Calculated properties

[r2SCAN+rVV10] AlN (0001) surface, H-covered, neutral Sb atom on N's site, θ(H) = 3/4 of atop sites, 1.00 nm² surface cell (remark: includes a rearrangement of the surface; charges from the smooth valence density): Bader charge of the Sb atom (in the second atomic layer) = -1.64 e, Bader charge of the Sb atom (in the fourth atomic layer) = -2.14 e